First-principles data

When a C–Sn defect pair (C$_{\mathrm{Si}}$–Sn$_{\mathrm{Si}}$) in c-Si (charge 0, C3v symmetry, local vibrational mode: the 2nd highest of 2) is calculated with r2SCAN meta-GGA, the Δω$_{harm}$ (¹²C→¹³C at defect C) is -16.1 1/cm.